With transition-state theory on r2SCAN+rVV10, we obtain for MoCl5 adsorbed on a full inhibitor layer of acetic acid (bound by AcOH + OH* → C2H3O2* + H2O; 3.4 per nm²), less one molecule per cell, on amorphous SiO2 surface with an OH density of 4.1 nm⁻² (1.45 nm² periodic slab, gas held at 10 Pa) (remark: not checked against measurements; one patch of a glass that a learned potential made; the slab has a lower form; with estimated vibrations) a log10 of the equilibrium fractional coverage by the intact molecule, ignoring reactions (400 °C) of -5.2.

With B3LYP-D4/C-PCM, we obtain for the first transition state in the aqueous cleavage of the Si-O bond of SiF-O at a corner of the cage Si4O6, whose other corners bear H (a cluster model of SiO2) by HF (3 further explicit waters, etchant at 1 mol/L, associative path; at this point: Si-F forms and H transfer) a Si-O distance (bond to the leaving group) of 1.647 Å, a magnitude of the imaginary frequency of 161 cm-1, a Si-F distance (forming bond) of 2.386 Å and an angle between the forming bond and the bond to the leaving group of 80 degrees.

Calculations on O migration by the interstitial mechanism in Ag in Fm-3m with RPBE on rescaled r2SCAN geometries (remark: the same calculation in r2SCAN missed its lab check on diffusivities) yield a migration barrier for diffusion in three dimensions (without zero-point energy) of 0.41 eV and a migration barrier for diffusion in three dimensions (with zero-point energy from r2SCAN) of 0.40 eV.

Calculations on a Ga atom (with a share of the trapped electrons; neighbours O at 1.84, 1.85 and 1.89 Å; nearest metal Ga at 2.87 Å; 1.67 Å from the defect) at an O vacancy (charge 0; the missing O was bonded to 2 Ga and 1 Zn; nearest metals Ga at 1.6 Å, Ga at 1.7 Å, Zn at 1.8 Å, Ga at 3.7 Å and Zn at 3.9 Å) in amorphous InGaZnO_x (In/Ga/Zn molar ratio 1/3/2) with r²SCAN (remark: not checked against measurements; a learned potential made the glass; with the core hole its sign may differ) yield an initial-state Ga 1s binding-energy shift (relative to its element's mean in the defect-free film) of 0.20 eV and an initial-state Ga 1s binding-energy shift (relative to the same atom without the defect) of 0.45 eV.

With RPBE//rev-vdW-DF2, we obtain for Ir(111) with adsorbed CH3N (remark: the same calculation in rev-vdW-DF2 missed its lab check) a formation energy (against CH4(g), NH3(g) and H2(g)) of 1.18 eV.

Calculations on the reaction CH2C* → CHC* + H* on Al/Sc-terminated Al3Sc(111) with rev-vdW-DF2 (remark: not checked against measurements) yield a reaction energy (each species adsorbed separately) of 0.20 eV.

With r2SCAN+rVV10, we obtain for the reaction NH2* + HCOOH → O2CH* + NH3 (surface group's replacement) on β-Si3N4(10-10) with 4.5 NH2 and 4.5 NH per nm² (1.32 nm² cell) (remark: not checked against measurements; a barrierless path may exist) an activation barrier (from the adsorbed state) of 0.99 eV, a transition-state energy (relative to the separated reactants) of 0.07 eV and a reverse barrier (from the adsorbed products) of 1.01 eV.

Calculations on polar o-phase HfO2 with Zr replacing 75% of the cations plane by plane, in adjacent cation planes normal to its b axis (zero stress, Zr24Hf8O64 supercell, homogeneous switching with the polar and spacer layers exchanging roles) with r²SCAN (remark: not checked against measurements; another path to the same state is lower) yield a switching barrier of 74.5 meV per formula unit.

With rev-vdW-DF2, we obtain for CH3OH* → CH3* + OH* on Rh(211) (remark: not checked against measurements) a reaction energy (each species adsorbed separately) of -0.90 eV.

With CCSD(T)//PBE0-D3(BJ), we obtain for the gas-phase reaction Si(OiPr)4 + H2O → Si(OH)(OiPr)3 + iPrOH (remark: not checked against measurements) a reaction enthalpy at 298 K of 10.7 kJ/mol.

With r2SCAN on r2SCAN+rVV10 geometries, we obtain for one HCl molecule in OSG network (SiCOH) of composition Si27C18O45H54 with 1.5 silicon atoms per CH3 group (lowest-energy site in one cell, centered 2.67 Å from the nearest atom of the pristine glass, shortest contact H–O 1.80 Å) (remark: not checked against measurements; the glass is a bond-switching model) a solution energy (from the free gas, negative if bound) of -0.17 eV.

With B2GP-PLYP-D3(BJ)//ωB97X-D3(BJ), we obtain for the gas-phase dissociative ionization e⁻ + MgMe(NH2) → MgMe + NH2⁺ + 2 e⁻ (remark: not checked against measurements) a thermochemical threshold energy at 0 K of 14.65 eV.